{"formula": "amorphous form of InGaZnO4", "case": "O atom (neighbours Ga at 1.77 Å (which has 3 O), Ga at 1.88 Å (5 O), Zn at 2.00 Å (4 O); 3.02 Å from the defect) at an O vacancy (charge +1; the missing O was bonded to 2 Ga and 1 Zn; nearest metals Ga at 1.8 Å, Ga at 1.8 Å, Zn at 2.4 Å, Ga at 3.9 Å and In at 3.9 Å)", "xc": "LAK on r²SCAN geometries", "remark": "not checked against measurements; a learned potential made the glass; this form is never the stable one in HSE06", "¹⁷O isotropic hyperfine coupling constant [MHz]": -29.5, "smallest-magnitude principal value of the ¹⁷O hyperfine tensor [MHz]": -16.7, "¹⁷O HFC tensor principal value of intermediate magnitude [MHz]": -17.4, "largest-magnitude ¹⁷O A-tensor principal component [MHz]": -54.5}
{"formula": "CCHCH(O)CHCCC adsorbed on Ru(10-11)", "xc": "rev-vdW-DF2", "shortest C–Ru bond length between adsorbate and surface [Å]": 2.02, "shortest O–Ru bond length between adsorbate and surface [Å]": 2.05, "d_max(C-C) within the adsorbate [Å]": 1.53, "intramolecular C–O bond length of the adsorbed species [Å]": 1.46}
{"formula": "4H-carborundum", "case": "substitutional gold on the carbon site, polytype 4H, h site of the C sublattice, defect charge +1", "xc": "PBEsol", "remark": "from a small supercell, whose images affect the defect strongly", "distance between Au and its nearest Si neighbour [Å]": 2.25, "bond-stretching force constant k between Au and its nearest Si neighbor [eV/Å²]": 15.3, "distance from Au to each of its 2nd to 4th closest Si neighbours [Å]": 2.28, "bond-stretching force constant between gold and each of its 2nd to 4th closest silicon atoms [eV/Å²]": 12.1}
{"formula": "2-butyne adsorbed on α-cristobalite SiO2(101) with 4.9 single silanols per nm²", "case": "coverage 0.61 per nm², intact", "xc": "ωB97M-V//r²SCAN+rVV10", "remark": "the same calculation in r2SCAN+rVV10 missed its lab check", "E_ads (negative for stable adsorption) [eV]": -0.57}
{"formula": "vacancy-compensated Ga-doped Pca2₁ HfO2, Ga on 18.8% of cation sites and vacancies on 4.69% of O sites", "case": "cell and ions relaxed to zero stress, single Hf26Ga6O61 SQS cell", "xc": "r²SCAN+rVV10", "effective coordination number of Ga": 4.7, "average first-shell bond length of Ga [Å]": 1.937, "effective coordination number of Hf": 6.4, "average first-shell bond length of Hf [Å]": 2.115, "effective coordination number of O": 3.2, "average first-shell bond length of O [Å]": 2.082}
{"formula": "bare Pnma-NiSi(010) (shortest cell edge along b)", "case": "surface Ni atom (bonded to H and 4 Si, and to Si of the adsorbate; 0.2 Å above the adsorbate-free surface's top heavy atom) beside intact adsorbed SiH3, surface coverage 0.89 nm⁻²", "xc": "r²SCAN on r²SCAN+rVV10 geometries", "remark": "the thin slab distorts; the surface is metastable, as it has a lower form; at best metastable, as a reacted form is lower", "Ni Bader charge (ground state) [e]": -0.39, "final-state partial charge on Ni from Bader analysis, including the charge of the core hole [e]": -0.01}
{"formula": "reaction Co(tmeda)Cl2* + SiI3* → Co(tmeda)Cl* + SiClI3* on Co/Si-terminated CoSi(100)", "case": "tmeda: tetramethylethylenediamine", "xc": "harmonic transition-state theory on rev-vdW-DF2", "remark": "this method missed its lab check on barriers; an adsorbate has partly split; close to its periodic image, so may depend on the cell's size; the barrier may be too low, as DFT didn't follow the whole path; the barrier may be far too high, as the path may not begin at the reactant's lowest pose", "base-10 logarithm of the per-site reverse rate constant in s⁻¹ at 300 °C and unit coverages": 0.6}
{"formula": "bare TiN(100) versus amorphous SiO2 with 4.1 OH per nm²", "case": "initial uptake of RuO4 after the inhibitor HCOOH (100 Pa; a layer with a one-molecule gap in each cell wherever it stays), precursor at 10 Pa", "xc": "transition-state theory on rev-vdW-DF2//r²SCAN+rVV10 (no better than guessing on published processes)", "remark": "this method missed its lab check on sticking probabilities; first steps on ideal surfaces, not a film's selectivity; one patch of a glass that a learned potential made; the slab has a lower form; this approach missed its lab check on selectivity; uptake on SiO2 may be too low; uptake on TiN(100) may be too high", "log10(rate on TiN(100) / rate on SiO2) at 150 °C": 6.9, "log10(rate on TiN(100) / rate on SiO2) at 250 °C": 6.3, "log10(rate on TiN(100) / rate on SiO2) at 350 °C": 6.2}
{"formula": "bixbyite indium sesquioxide", "case": "substitutional lithium on the indium site, charge -1, spin 1/2, on the In site with 6 O at a mean 2.19 Å, about C1 symmetry, nucleus: In with 6 O at 2.11 to 2.20 Å, 2.17 Å from the atom with the most spin", "xc": "r²SCAN on HSE06 geometries", "remark": "this charge is never the stable one", "indium-115 quadrupole coupling constant eQV_zz/h [MHz]": -141, "Voronoi atomic spin population ρ [electrons]": -0.009}
{"formula": "(2×1)-reconstructed Si(100) surface with one Si–OH and one Si–H per dimer, all Si–OH on the same side of the row", "case": "C atom (in C5H2F6O2; bonded to O and 2 C, and to Si of the surface) of reacted hexafluoroacetylacetone (enol) (inserted into a surface Si-Si bond), surface coverage 0.85 nm⁻²", "xc": "PBEsol ΔSCF on r²SCAN+rVV10 geometries", "remark": "its lab check passed, but had no case like this; other products may be lower", "binding energy Eb of the carbon 1s level with respect to the vacuum level of the surface without adsorbates (calibrated to one measured line) [eV]": 291.27}
{"formula": "methylated silica glass (SiCOH) with three Si atoms for every two methyl groups (simulation cell Si27C18O45H54)", "case": "one Kr atom, energetically preferred site in one glass model, centered 2.77 Å from the nearest atom of the unperturbed network, closest approach Kr–H at 2.90 Å", "xc": "PBE0-D3(BJ) on r²SCAN+rVV10 geometries", "remark": "not checked against measurements; the glass is a bond-switching model", "solution energy (relative to the free gas, negative if bound) [eV]": -0.24}
{"formula": "CH* adlayer on HfSi(210) (Si termination, b < c < a)", "case": "1.07 nm² surface supercell", "xc": "rev-vdW-DF2", "remark": "not checked against measurements", "average formation energy per adsorbate at a coverage of 0.9 nm⁻², relative to gas-phase CH4 and H2 [eV]": 1.06, "average formation energy per adsorbate at a coverage of 3.7 nm⁻², relative to gas-phase CH4 and H2 [eV]": 1.10, "average formation energy per adsorbate at a coverage of 5.6 nm⁻², relative to gas-phase CH4 and H2 [eV]": 1.23, "average formation energy per adsorbate at a coverage of 7.5 nm⁻², relative to gas-phase CH4 and H2 [eV]": 1.29, "average formation energy per adsorbate at a coverage of 8.4 nm⁻², relative to gas-phase CH4 and H2 [eV]": 1.37, "average formation energy per adsorbate at a coverage of 9.4 nm⁻², relative to gas-phase CH4 and H2 [eV]": 1.46}
{"formula": "an isolated pair of neutral Li and Al atoms", "case": "lowest electronic state found, spin-unrestricted", "xc": "scalar-relativistic r²SCAN", "number of unpaired electrons (nα − nβ) at r = 0.6 Å": 2, "number of unpaired electrons (nα − nβ) at r = 0.7 Å": 2, "number of unpaired electrons (nα − nβ) at r = 0.8 Å": 2, "number of unpaired electrons (nα − nβ) at r = 0.9 Å": 2, "number of unpaired electrons (nα − nβ) at r = 1 Å": 2, "number of unpaired electrons (nα − nβ) at r = 1.1 Å": 2}
{"formula": "amorphous In-Ga-Zn oxide (In:Ga:Zn = 1:1:4)", "case": "O atom (bonded to 1 In and 3 Zn at 2.00 to 2.19 Å), defect-free, quenched sample 2", "xc": "HSE06 on r²SCAN geometries", "remark": "such values missed their lab check; a learned potential made the glass", "¹⁷O NMR quadrupolar coupling parameter C_Q [MHz]": 2.23}
{"formula": "aqueous conversion of [Cu(N2H4)(H2O)5]²⁺ (octahedral, doublet, ligand bound by 1 amine N) to [Cu(N2H4)(H2O)3]²⁺ (square planar, doublet, ligand bound by 1 amine N)", "case": "balanced by liquid water; ligand, in any protonation state: hydrazine", "xc": "PBE0-D3(BJ)/SMD//B3LYP-D4 with no outer waters", "remark": "not checked against measurements", "ΔG⦵ at 25 °C [kJ/mol]": 16.1}
{"formula": "one V atom on free-standing pristine monolayer 1T-TiS2", "case": "where it lands", "xc": "r²SCAN+rVV10", "remark": "the spin state depends on the k-mesh", "V magnetic moment (Hirshfeld) [Bohr magnetons]": 2.29, "N↑ − N↓ [Bohr magnetons]": 1.03}